B2GP-PLYP-D3(BJ)//ωB97X-D3(BJ) gives the gas-phase ion-pair formation e⁻ + LaCp2(SiH3) → LaCp2⁺ + SiH3⁻ + e⁻ (remark: not checked against measurements) a 0 K thermochemical limit for the reaction of 5.99 eV.
transition-state theory on r2SCAN+rVV10 gives the reaction Si-O + H2S → Si-SH + H-O of one molecule with one Si-O bond in porous organosilicate glass (SiCOH) with a CH3:Si ratio of 2:3 (Si27C18O45H54 model) (attack at the Si of one SiO3C1 unit, 1.63 Å bond picked for low saddle-point energy, leaving O shared by 2 Si with a bridging angle of 144°) (remark: not checked against measurements; the glass is a bond-switching model; rough, as the saddle's unstable mode wasn't resolved; no tunnelling or back reaction) a log10(A/s⁻¹) at 25 °C (ZPE term included in A) of 10.7, a log10 of the rate constant in s⁻¹ from the pre-reaction complex at 400 °C of -1.9, a log10 of the rate in s⁻¹, normalized per bond, at the equilibrium gas loading for 1 bar and 400 °C of -7.1, a log10(A/s⁻¹) at 400 °C (ZPE term included in A) of 10.8, a log10 of the rate constant in s⁻¹ from the pre-reaction complex at 900 °C of 3.5 and a log10 of the rate in s⁻¹, normalized per bond, at the equilibrium gas loading for 1 bar and 900 °C of -2.0.
LAK on r2SCAN geometries predicts that a Zn atom (bonded to 4 O; 3.36 Å from the defect) at interstitial H (charge +1; as a hydroxyl; nearest metals Zn at 2.4 Å, In at 2.8 Å, In at 2.8 Å, In at 2.9 Å and In at 3.2 Å) in amorphous ternary oxide containing indium and zinc in a mole ratio of 2 to 1 (remark: such values missed their lab check; a learned potential made the glass) has a ⁶⁷Zn quadrupolar coupling constant C_Q of -15.7 MHz.
r2SCAN molecular dynamics predicts that one impact of a neutral 25 eV Ne atom on pristine Si(100) in the p(2×2) asymmetric-dimer structure (impact along the surface normal, target point offset 0.1 Å from the highest Si, lateral distances 0.10 Å to top Si and 1.82 Å to subsurface Si (1.4 Å deep), substrate temperature 0 K) (remark: not checked against measurements; the slab is thin for this impact; one trajectory, not a mean) has a KE of reflected Ne of 0.90 eV, a reflected Ne energy as a percentage of its incident energy of 3.6 %, a final polar angle of the scattered Ne atom relative to the surface normal of 33 deg and a Ne scattering angle on reflection (0 = undeflected) of 147 deg.